The reaction C5H7O2* + H2O → Hacac + OH* at a full inhibitor layer of acetylacetone (enol) (bound by Hacac → C5H7O2* + ½ H2; 2.7 per nm²) on bare Cu(111) (1.48 nm² cell, gas at 10 Pa) was studied in transition-state theory on rev-vdW-DF2//r2SCAN+rVV10 (remark: r2SCAN+rVV10 missed its lab check on layers' densities and losses; an upper limit; from a constrained structure, not a true saddle; with estimated vibrations), where its log10 of the reaction probability per collision (250 °C) equals -2.8.
Within DD-r2SCAN, the oxygen vacancy (V<sub>O</sub>) in orthorhombic HfO<sub>2</sub> (space group Pca2<sub>1</sub>) (O site with 4 Hf ligands, mean bond length 2.18 Å, net spin moment 0 μB when the charge is +2 and 1 μB when it is +1, metastable geometry at charge +1) is found to have a mass-weighted displacement ΔQ between the charge states (+2/+1) of 5.28 amu^½ Å and a largest displacement of an atom between the charge states (+2/+1) of 0.30 Å.
Within LAK on r2SCAN geometries, an O atom (bonded to 2 In and 1 Zn; 2.79 Å from the defect) at an O vacancy (charge 0; the missing O was bonded to 1 In, 1 Ga and 1 Zn; nearest metals Ga at 1.5 Å, Zn at 1.7 Å, In at 2.4 Å, Zn at 3.2 Å and In at 3.7 Å) in amorphous phase of In-Ga-Zn-O with 5:1:6 cation stoichiometry (remark: such values missed their lab check; a learned potential made the glass) is found to have a quadrupole coupling C_Q of ¹⁷O of 4.91 MHz.
Iridium substituting for zinc (Ir<sub>Zn</sub>) in rhombohedral ZnInGaO<sub>4</sub> (space group R3m) was studied in r2SCAN with HSE06 band edges (remark: spin-orbit coupling matters here, and is left out; less sure for a partly filled d or f shell; the host's gap may be too narrow), where its transition level above valence band (+2/+1) equals 1.99 eV and its transition level below conduction band (+2/+1) equals 1.03 eV.
gas-phase cleavage of the parent ion SnBr<sub>3</sub>⁺ into the fragment ion SnBr<sub>2</sub>⁺ and atomic Br was studied in ωB97M-V//ωB97X-D3(BJ) (remark: not checked against measurements), where its dissociation energy at 0 K equals 2.60 eV.
Within transition-state theory on HSE06-D3(BJ)//r2SCAN+rVV10 with a CCSD(T) cluster correction, the reaction Si3H8(g) → Si2H5* + SiH3* (dissociative adsorption) at the two atoms of one dimer (bare Si and bare Si) on Si(001)-(2×1) with all other surface sites capped by H (A = 2.36 nm² per surface cell) (remark: r2SCAN+rVV10 missed its lab check on barriers; a lower path may exist) is found to have a log10 of the rate of crossing the barrier in s⁻¹ (from the gas at 1 Torr, per free site, 400 °C) of -0.8, a log10 of the rate of crossing the barrier in s⁻¹ (from the gas at 1 Torr, per free site, 600 °C) of -0.4, a log10 of the rate of crossing the barrier in s⁻¹ (from the gas at 1 Torr, per free site, 800 °C) of -0.1, a log10 of the rate of crossing the barrier in s⁻¹ (from the gas at 1 Torr, per free site, 1000 °C) of 0.1, a log10 of the rate constant of crossing the barrier in s⁻¹ (from the adsorbed state, 400 °C) of 7.4 and a log10 of the rate constant of crossing the barrier in s⁻¹ (from the adsorbed state, 600 °C) of 8.7.
An In atom (bonded to 5 O at 2.06 to 2.21 Å) in amorphous In-Ga oxide (In:Ga = 3:1) (defect-free, quenched sample 1) was studied in LAK on r2SCAN geometries (remark: such values missed their lab check, which had only other elements; a learned potential made the glass), where its quadrupole coupling C_Q of ¹¹⁵In equals -222 MHz.
Within r2SCAN, the palladium vacancy (V<sub>Pd</sub>) in cubic PdAl (space group P2<sub>1</sub>3) (remark: this method missed its lab check on diffusion in compounds) is found to have a migration barrier of 1.99 eV and an activation energy of diffusion, formation plus migration (stoichiometric crystal at 300 °C) of 3.64 eV.
a 3-layer stack of H-MoTe2 in AbA BcB CaC stacking (sites lettered from the bottom, anions in capitals) was studied in rev-vdW-DF2 (remark: not checked against measurements), where its spacing between the facing atomic planes of layers 1 and 2 (from the bottom) equals 3.439 Å and its spacing between the facing atomic planes of layers 2 and 3 (from the bottom) equals 3.440 Å.
An O atom (bonded to 2 In and 1 Ga; 2.74 Å from the defect) at interstitial H (charge -1; as H on metal; nearest metals Ga at 1.6 Å, Ga at 2.5 Å, Ga at 2.5 Å, In at 2.9 Å and Ga at 3.2 Å) in amorphous In-Ga-O with In:Ga = 1:1 was studied in LAK on r2SCAN geometries (remark: such values missed their lab check; a learned potential made the glass; usually not the lowest form at this charge), where its quadrupole coupling C_Q of ¹⁷O equals 4.33 MHz.
Nitrogen at an interstitial site (N<sub>i</sub>) in monoclinic ZrO<sub>2</sub> (most stable geometry for each charge state) was studied in r2SCAN (remark: not checked against measurements), where its lowest principal value of the elastic dipole (positive if it expands the crystal) (charge -1, Fermi level at the valence band top) equals 5.3 eV, its middle principal value of the elastic dipole (positive if it expands the crystal) (charge -1, Fermi level at the valence band top) equals 6.9 eV and its highest principal value of the elastic dipole (positive if it expands the crystal) (charge -1, Fermi level at the valence band top) equals 9.3 eV.
P42/nmc tetragonal HfO<sub>2</sub>, Mg on 3.12% of cation sites, compensating O vacancies on 1.56% of O sites (polar-phase (111) in-plane lattice, ε<sub>∥</sub> = -2%, this phase in its lowest-energy epitaxial orientation, single quasirandom Hf<sub>31</sub>MgO<sub>63</sub> supercell) was studied in HSE06 on r2SCAN+rVV10 geometries (remark: not checked against measurements; the tetragonal cell is distorted, and is tetragonal only on average), where its highest filled level relative to the polar Pca21 film's (aligned at the anions) equals -0.09 eV and its lowest empty level relative to the polar Pca21 film's (aligned at the anions) equals 0.54 eV.
Arsenic substituting for oxygen (As<sub>O</sub>) in B4 ZnO (charge -1, atom: Zn with 3 O at 1.99 Å and 1 As at 2.28 Å, 2.3 Å from the defect) was studied in HSE06 ΔSCF on r2SCAN geometries (remark: such values missed their lab check, which had only other elements), where its core-level Zn 2p binding-energy shift (relative to the perfect crystal) equals -0.70 eV.
An O atom (bonded to C and Si, and to Ru of the surface) of intact adsorbed SiMe3(OMe) on bare RuAl(110) (coverage 1.00 per nm²) was studied in RPBE ΔSCF on r2SCAN+rVV10 geometries (remark: not checked against measurements; at best metastable, as a reacted form is lower), where its core-level O 1s binding-energy shift (relative to O bonded to C and Si in gaseous SiMe3(OMe), after adding the adsorbate-free surface's work function) equals -0.30 eV.
Within HSE06, copper substituting for silicon (Cu<sub>Si</sub>) in quartz (SiO<sub>2</sub>) (space group P3<sub>2</sub>21) (charge +1, spin 2, about C2 symmetry, nucleus: O with 2 Si at 1.59 to 1.63 Å, 4.22 Å from the atom with the most spin, mean of 2 alike) (remark: a lower, rearranged state exists) is found to have a net p spin on the atom (in its PAW sphere) of 0.035 electrons.
CH<sub>2</sub>CHO on Mo(321) was studied in optB88-vdW//rev-vdW-DF2 (remark: the same calculation in rev-vdW-DF2 missed its lab check), where its formation energy (against CH4(g), H2O(g) and H2(g)) equals 0.37 eV.
A vacancy–nitrogen defect pair (V<sub>S</sub>–N<sub>S</sub>) in tungstenite (WS<sub>2</sub>) (space group P6<sub>3</sub>/mmc) (2H polytype, at the measured lattice, charge +1, atom: S with 3 W at 2.37 to 2.42 Å, 3.3 Å from the defect) was studied in PBEsol ΔSCF on r2SCAN geometries (remark: such values missed their lab check, which had only other elements), where its core-level S 2p binding-energy shift (relative to the perfect crystal) equals 0.51 eV.
The reaction Zr-O + H2O → Zr-OH + H-O of one molecule with one Zr-O bond in non-crystalline ZrSiO<sub>4</sub> (attack on the Zr of an ZrO5 unit at one 2.09 Å bond chosen for a low saddle point, leaving O shared by 3 Zr at 98° and 149° to that bond) was studied in PBE0-D3(BJ) on r2SCAN+rVV10 geometries (remark: a learned potential made the glass; the attacked bond doesn't fully break), where its calculated gap of the cell at Γ (at the transition state) equals 6.22 eV and its calculated gap of the cell at Γ (in the product) equals 6.26 eV.
Within transition-state theory on r2SCAN+rVV10, Hf(NO3)4 adsorbed on a full inhibitor layer of (dimethylamino)trimethylsilane (bound by SiMe3(NMe2) → SiC5H14N* + ½ H2; 1.9 per nm²) on bare Ru(0001) slab (in-plane cell area 1.57 nm², pressure of the gas 10 Pa) (remark: not checked against measurements; it binds more strongly between the inhibitors; the adsorbed precursor is ionized, so this holds only at about one per cell; with estimated vibrations) is found to have a log10 of the equilibrium fractional coverage by the intact molecule, ignoring reactions (250 °C) of -9.2.
C on In's site at the I2 stacking fault on (0001) in hexagonal InN (space group P6<sub>3</sub>mc) (charge state +1) was studied in PBEsol on r2SCAN geometries (remark: not checked against measurements), where its segregation energy (on the site nearest the fault plane, negative if bound, from the side of the polar fault on which the guest's energy is lower) equals 0.275 eV and its segregation energy (on the lowest site near the fault, negative if bound, from the side of the polar fault on which the guest's energy is lower) equals -0.002 eV.
HfO<sub>2</sub>:Te (Pca2₁, Te on 3.12% of cation sites) (zero stress, one Hf<sub>31</sub>TeO<sub>64</sub> SQS supercell, coherent switching, oxygen moving across the cation planes, Pbcm pathway) was studied in r2SCAN (remark: the same calculation in r2SCAN+rVV10 missed its lab check; real films switch at far lower fields), where its intrinsic coercive field from the path's steepest slope (forward) equals 19.2 MV/cm and its intrinsic coercive field from the path's steepest slope (backward) equals 19.4 MV/cm.
Within harmonic transition-state theory on RPBE//rev-vdW-DF2, CH<sub>2</sub>CN* → CH<sub>2</sub>* + CN* on Si-terminated TaSi<sub>2</sub>(10-12) (remark: the surface itself rearranges) is found to have a log10 of the forward rate constant in s⁻¹ (200 °C) of 7.7, a log10 of the forward rate constant in s⁻¹ (300 °C) of 8.7, a log10 of the forward rate constant in s⁻¹ (400 °C) of 9.4 and a log10 of the backward rate constant in s⁻¹ (300 °C, per site at unit coverages) of 9.2.
Si-site W at the (011) twin boundary in NiSi (MnP structure type) (Γ = 1/0.66 atoms/nm²) was studied in RPBE (remark: not checked against measurements), where its Rice-Wang change in the work of separation per solute atom (negative if embrittling) (solute at its most stable site on either fracture surface) equals -0.50 eV.
the elementary step Ti(CH<sub>2</sub>)* → Ti* + CH<sub>2</sub>* on the N/Ti-terminated TiN(100) slab was studied in rev-vdW-DF2 (remark: this method missed its lab check), where its activation barrier from the adsorbed reactant equals 1.81 eV.
Within PBEsol, the C54 TiSi<sub>2</sub>(001) homojunction with 3.4 Cl at./nm² at the interface (layers listed bottom to top, close-packed rows aligned, a < b < c setting) (remark: the same calculation in r2SCAN missed its lab check; an idealized interface; the parted faces rebuild) is found to have a work of separation (at the weakest cut) of 2.43 J/m².
wurtzite AlN doped with 16.7% B on the cation sites ((0001) epitaxial film, -1% biaxial strain, alloy modeled by one Al<sub>40</sub>B<sub>8</sub>N<sub>48</sub> SQS, polarization reversal of 48 formula units along the lowest path found without constraints) was studied in PBEsol (remark: not checked against measurements), where its switching barrier equals 82.2 meV per formula unit.
Within scalar-relativistic LDA, a homonuclear pair of neutral zinc atoms in isolation (lowest potential curve found, separated-atom asymptote set to zero) (remark: not checked against measurements) is found to have an interaction energy (2 Å apart) of 0.991 eV, an interaction energy (2.2 Å apart) of 0.239 eV, an interaction energy (2.4 Å apart) of -0.077 eV, an interaction energy (2.6 Å apart) of -0.194 eV and an interaction energy (2.8 Å apart) of -0.220 eV.
Within HISS, oxygen vacancy near the a-HfO<sub>2</sub>/a-Al<sub>2</sub>O<sub>3</sub> interface (0.1 Å into the amorphous Al2O3 from interface 1, total charge +2, reaction: H in the O vacancy + H on a nearby anion → the vacancy + H2) (remark: one path at one site in one model; not checked against measurements) is found to have a forward barrier of 0.52 eV, a reverse barrier of 1.43 eV and a reaction energy (final less initial state) of -0.91 eV.
Within PBEsol at r2SCAN's lattice, an oxygen–oxygen defect pair (O<sub>i</sub>–O<sub>i</sub>) in c-In<sub>2</sub>O<sub>3</sub> (charge 0, C1 symmetry, local vibrational mode: the 2nd highest of 2, mainly a stretch of O-O) (remark: its lab check passed, but had no case like this) is found to have a harmonic wavenumber of 910 cm-1.
the isolated neutral Ge–Lu diatomic system (lowest potential curve found, separated-atom asymptote set to zero) was studied in scalar-relativistic LDA (remark: not checked against measurements), where its interaction energy (0.35 Å apart) equals 7940.7 eV, its interaction energy (0.4 Å apart) equals 5350.2 eV, its interaction energy (0.45 Å apart) equals 3739.6 eV, its interaction energy (0.5 Å apart) equals 2684.7 eV, its interaction energy (0.6 Å apart) equals 1436.4 eV and its interaction energy (0.7 Å apart) equals 784.7 eV.
the reaction ZnH(NH<sub>2</sub>)(g) → Zn(NH<sub>2</sub>)(g) + H(g) was studied in B2GP-PLYP-D3(BJ)//ωB97X-D3(BJ) (remark: not checked against measurements), where its bond dissociation energy at 0 K equals 3.39 eV.
A C atom (bonded to 3 H and C) of intact adsorbed SiMe3(OEt) on amorphous Al<sub>2</sub>O<sub>3</sub> surface at a coverage of 7.2 OH per nm² (coverage 0.90 × 10¹⁴ cm⁻²) was studied in r2SCAN ΔSCF on r2SCAN+rVV10 geometries (remark: not checked against measurements; one small patch, and a learned potential made the glass; the surface is metastable, as it has a lower form), where its core-level C 1s binding-energy shift (relative to C bonded to 3 H and C in gaseous SiMe3(OEt)) equals -0.01 eV, its initial-state part of the C 1s shift (relative to C bonded to 3 H and C in gaseous SiMe3(OEt)) equals 0.96 eV and its final-state (screening) part of the C 1s shift (relative to C bonded to 3 H and C in gaseous SiMe3(OEt)) equals -0.97 eV.